DFT results

According to r2SCAN+rVV10, Ba4HfAs4 in P42/nmc has a band gap pressure coefficient of -26.7 meV/GPa, a calculated band gap volume deformation potential of 1.08 eV, a calculated V(∂E<sub>g</sub>^dir/∂V) of 1.13 eV and a B of 40.4 GPa. At the r2SCAN+rVV10 level, CaGa2I8 in C2/m shows a band gap pressure coefficient of -206 meV/GPa, a calculated band gap volume deformation potential of 1.71 eV, a calculated V(∂E<sub>g</sub>^dir/∂V) of 1.41 eV and a B of 8.3 GPa. At the DFT-r2SCAN level, CuAu-ordered Ga<sub>0.5</sub>Al<sub>0.5</sub>As in P-4m2 shows a band gap pressure coefficient of 44.1 meV/GPa, a calculated band gap volume deformation potential of -3.27 eV, a calculated V(∂E<sub>g</sub>^dir/∂V) of -5.69 eV and a B of 74.2 GPa. According to r2SCAN+rVV10, ordered BaSe<sub>0.25</sub>S<sub>0.75</sub> in Cmmm has a band gap pressure coefficient of -35.7 meV/GPa, a calculated band gap volume deformation potential of 1.61 eV, a calculated V(∂E<sub>g</sub>^dir/∂V) of 1.61 eV and a B of 45.0 GPa. At the r2SCAN+U level, F<sub>6</sub>FeHf in Immm shows a band gap pressure coefficient of -18.6 meV/GPa, a calculated band gap volume deformation potential of 1.56 eV, a calculated V(∂E<sub>g</sub>^dir/∂V) of 1.38 eV, a d ln M/d ln V of 0.00 and a B of 84.1 GPa. At the r2SCAN+rVV10 level, Ga<sub>2</sub>Mn<sub>2</sub>S<sub>5</sub> in P-3m1 shows a band gap pressure coefficient of 49.0 meV/GPa, a calculated band gap volume deformation potential of -2.15 eV, a calculated V(∂E<sub>g</sub>^dir/∂V) of -2.33 eV, a d ln M/d ln V of 0.11 and a B of 44.0 GPa. At the DFT-r2SCAN level, AlMo<sub>2</sub>NaO<sub>8</sub> in C2/c shows a band gap pressure coefficient of 8.1 meV/GPa, a calculated band gap volume deformation potential of -0.31 eV, a calculated V(∂E<sub>g</sub>^dir/∂V) of -0.33 eV and a B of 38.3 GPa. At the r2SCAN+rVV10 level, C12H8Cl2N2 in P21/c shows a band gap pressure coefficient of -47.0 meV/GPa, a calculated band gap volume deformation potential of 0.55 eV, a calculated V(∂E<sub>g</sub>^dir/∂V) of 0.44 eV and a B of 11.6 GPa. According to DFT-r2SCAN, AgNb<sub>2</sub>O<sub>6</sub> in P2<sub>1</sub>/c has a band gap pressure coefficient of 9.8 meV/GPa, a calculated band gap volume deformation potential of -1.40 eV, a d ln M/d ln V of 0.04 and a B of 143 GPa. According to r2SCAN+rVV10, ordered In<sub>0.875</sub>Ga<sub>0.125</sub>P in F-43m has a band gap pressure coefficient of 67.9 meV/GPa, a calculated band gap volume deformation potential of -4.91 eV and a B of 72.4 GPa. At the r2SCAN+rVV10 level, BaBi<sub>2</sub>CaZn in Cmc2<sub>1</sub> shows a band gap pressure coefficient of -60.2 meV/GPa, a calculated band gap volume deformation potential of 2.16 eV and a B of 35.9 GPa. At the r2SCAN+rVV10 level, C<sub>17</sub>H<sub>11</sub>LaO<sub>11</sub> in P-1 shows a band gap pressure coefficient of -42.9 meV/GPa, a calculated band gap volume deformation potential of 0.71 eV, a calculated V(∂E<sub>g</sub>^dir/∂V) of 0.57 eV and a B of 16.4 GPa. According to DFT-r2SCAN, O<sub>12</sub>P<sub>2</sub>WZr<sub>2</sub> in Pbcn has a band gap pressure coefficient of 39.4 meV/GPa, a calculated band gap volume deformation potential of -2.51 eV, a calculated V(∂E<sub>g</sub>^dir/∂V) of -2.35 eV and a B of 63.8 GPa. Experiment gives O12P2WZr2 (Pbcn) a bulk modulus of 61.3 GPa (298 K). According to DFT-r2SCAN, KSrScSi2O7 in P21/c has a band gap pressure coefficient of 52.9 meV/GPa, a calculated band gap volume deformation potential of -5.14 eV, a calculated V(∂E<sub>g</sub>^dir/∂V) of -5.14 eV and a B of 97.2 GPa. At the r2SCAN+rVV10 level, C<sub>18</sub>H<sub>18</sub>Eu<sub>2</sub>N<sub>2</sub>O<sub>22</sub> in P-1 shows a band gap pressure coefficient of 29.1 meV/GPa, a calculated band gap volume deformation potential of -0.60 eV, a calculated V(∂E<sub>g</sub>^dir/∂V) of -0.59 eV, a d ln M/d ln V of 0.06 and a B of 20.7 GPa. At the r2SCAN+U+rVV10 level, fluckite (CaMn(HAsO<sub>4</sub>)<sub>2</sub>·2H<sub>2</sub>O) shows a band gap pressure coefficient of -18.3 meV/GPa, a calculated band gap volume deformation potential of 0.87 eV, a calculated V(∂E<sub>g</sub>^dir/∂V) of 0.87 eV, a d ln M/d ln V of 0.02 and a B of 47.5 GPa. According to DFT-r2SCAN, Al<sub>2</sub>C<sub>2</sub>Ca in P-3m1 has a band gap pressure coefficient of 3.0 meV/GPa, a calculated band gap volume deformation potential of -0.40 eV, a calculated V(∂E<sub>g</sub>^dir/∂V) of -1.15 eV and a B of 132 GPa. According to DFT-r2SCAN, Au<sub>7</sub>IP<sub>10</sub> in P-31m has a band gap pressure coefficient of -25.5 meV/GPa, a calculated band gap volume deformation potential of 2.29 eV, a calculated V(∂E<sub>g</sub>^dir/∂V) of 3.12 eV and a B of 89.8 GPa. According to r2SCAN+rVV10, C<sub>2</sub>H<sub>4</sub>CuN<sub>8</sub>O<sub>2</sub> in P-1 has a band gap pressure coefficient of 6.0 meV/GPa, a calculated band gap volume deformation potential of -0.18 eV, a calculated V(∂E<sub>g</sub>^dir/∂V) of -0.21 eV, a d ln M/d ln V of 0.00 and a B of 30.1 GPa. At the DFT-r2SCAN level, Ag<sub>2</sub>CaO<sub>4</sub> in I4<sub>1</sub>/a shows a band gap pressure coefficient of 11.5 meV/GPa, a calculated band gap volume deformation potential of -1.24 eV, a calculated V(∂E<sub>g</sub>^dir/∂V) of -1.68 eV and a B of 108 GPa. According to DFT-r2SCAN, BaGeN<sub>2</sub> in Cmce has a band gap pressure coefficient of 50.0 meV/GPa, a calculated band gap volume deformation potential of -4.66 eV, a calculated V(∂E<sub>g</sub>^dir/∂V) of -4.66 eV and a B of 93.3 GPa. According to DFT-r2SCAN, IMoO<sub>6</sub>Rb in Pna2<sub>1</sub> has a band gap pressure coefficient of -82.3 meV/GPa, a calculated band gap volume deformation potential of 2.81 eV, a calculated V(∂E<sub>g</sub>^dir/∂V) of 2.72 eV and a B of 34.2 GPa. According to DFT-r2SCAN, Cu2AlF6 in Pnnm has a band gap pressure coefficient of -8.5 meV/GPa, a calculated band gap volume deformation potential of 0.37 eV, a calculated V(∂E<sub>g</sub>^dir/∂V) of 0.44 eV, a d ln M/d ln V of 0.06 and a B of 42.9 GPa. According to r2SCAN+rVV10, Bi<sub>6</sub>GeSe<sub>10</sub> in R-3m has a band gap pressure coefficient of -137 meV/GPa, a calculated band gap volume deformation potential of 4.51 eV, a calculated V(∂E<sub>g</sub>^dir/∂V) of 4.51 eV and a B of 32.9 GPa. According to DFT-r2SCAN, Cu2MgO4 in I41/a has a band gap pressure coefficient of 9.0 meV/GPa, a calculated band gap volume deformation potential of -1.29 eV, a calculated V(∂E<sub>g</sub>^dir/∂V) of -1.92 eV and a B of 144 GPa. According to r2SCAN+U, Ca<sub>2</sub>Mn<sub>2</sub>O<sub>5</sub> in Pbam has a band gap pressure coefficient of 15.3 meV/GPa, a calculated band gap volume deformation potential of -1.83 eV, a calculated V(∂E<sub>g</sub>^dir/∂V) of -1.97 eV, a d ln M/d ln V of 0.23 and a B of 119 GPa. According to r2SCAN+rVV10, RbLaSiS4 in Pnma has a band gap pressure coefficient of -39.9 meV/GPa, a calculated band gap volume deformation potential of 1.05 eV, a calculated V(∂E<sub>g</sub>^dir/∂V) of 1.36 eV and a B of 26.3 GPa. According to r2SCAN+rVV10, C<sub>3</sub>H<sub>16</sub>N<sub>6</sub>O<sub>2</sub>S<sub>3</sub> in C2/c has a band gap pressure coefficient of 0.1 meV/GPa, a calculated band gap volume deformation potential of 0.00 eV, a calculated V(∂E<sub>g</sub>^dir/∂V) of 0.21 eV and a B of 17.2 GPa. According to DFT-r2SCAN, GaH<sub>2</sub>Na<sub>3</sub>O<sub>9</sub>P<sub>2</sub> in C2/m has a band gap pressure coefficient of 82.0 meV/GPa, a calculated band gap volume deformation potential of -5.21 eV, a calculated V(∂E<sub>g</sub>^dir/∂V) of -5.28 eV and a B of 63.5 GPa. According to DFT-r2SCAN, S<sub>2</sub>SeZn<sub>3</sub> in Cc has a band gap pressure coefficient of 61.6 meV/GPa, a calculated band gap volume deformation potential of -4.54 eV, a calculated V(∂E<sub>g</sub>^dir/∂V) of -4.54 eV and a B of 73.7 GPa. According to r2SCAN+rVV10, S<sub>2</sub>Se<sub>2</sub>SiSr<sub>2</sub> in P2<sub>1</sub>/m has a band gap pressure coefficient of -55.4 meV/GPa, a calculated band gap volume deformation potential of 2.01 eV, a calculated V(∂E<sub>g</sub>^dir/∂V) of 2.01 eV and a B of 36.4 GPa. According to DFT-r2SCAN, AlF<sub>5</sub>Mg in Immm has a band gap pressure coefficient of 59.9 meV/GPa, a calculated band gap volume deformation potential of -6.42 eV, a calculated V(∂E<sub>g</sub>^dir/∂V) of -6.42 eV and a B of 107 GPa.